Compound	Space group	Method	Computed band gap [eV]
rhombohedral CaGaGePd	R3m	HSE06	0.00